gaseous TiCl3⁺, singlet, cation of: titanium trichloride by ωB97X-D3(BJ) -> Hirshfeld charge on Ti 0.81 e, Hirshfeld charge per Cl atom 0.06 e
gaseous Al(CH3CH(CH3)O)(OSi(NH2)3)(CH3) by ωB97X-D3(BJ) -> magnitude of the dipole moment 4.51 D
CH₃CH(CH₃)OH(a) → CH₃C(CH₃)OH(a) + H(a) on the Cu(111) facet by RPBE//rev-vdW-DF2 (remark: not checked against measurements) -> reaction energy with each species adsorbed separately 1.34 eV
CuAl₂ (#140), Cᵢ center by RPBE + defect scattering theory (remark: not checked against measurements) -> Tr(Δρ_0)/(3c) (c → 0) 8.75 μΩ cm per at.%
β-Si₃N₄(0001) terminated by 6.0 OH and 6.0 NH per nm², after substitution of 4.0 OH per nm² by Cl, 1.50 nm² surface cell by HSE06//r2SCAN+rVV10 (remark: the starting surface has a lower form) -> vacuum-referenced VBM of the slab's upper half -7.11 eV, conduction band minimum of the slab's upper half relative to vacuum -1.05 eV
dissociation of adsorbed AlHI₂ into adsorbed AlHI and I on the Al/Co-terminated CoAl(110) surface by harmonic transition-state theory on r2SCAN+rVV10//rev-vdW-DF2 (remark: the same calculation in rev-vdW-DF2 missed its lab check on barriers; an adsorbate has partly split; the barrier may be too low, as DFT didn't follow the whole path; the slab's lower magnetic state isn't used) -> log10 of the forward rate constant in s⁻¹ at 200 °C 9.6, log10 of the forward rate constant in s⁻¹ at 300 °C 10.1, log10 of the forward rate constant in s⁻¹ at 400 °C 10.5
CHCO(ads) → CHC(ads) + O(ads) on Ru(0001) at an O precoverage of 11.8 nm⁻², surface cell area 1.02 nm² by harmonic transition-state theory on RPBE//rev-vdW-DF2 (remark: an adsorbed state may be short-lived) -> log10 of the forward rate constant in s⁻¹ at 200 °C -18.3, log10 of the forward rate constant in s⁻¹ at 300 °C -13.1, log10 of the forward rate constant in s⁻¹ at 400 °C -9.4
vacancy of W in free-standing monolayer WS2 (2H) under 2% biaxial compression by r2SCAN+rVV10 + SOC (remark: such values missed their lab check) -> double acceptor level (−1/−2) above E_v 1.99 eV, double acceptor level (−1/−2) below E_c -0.23 eV, charge-state transition energy E(-1/-2) on the absolute vacuum scale -3.66 eV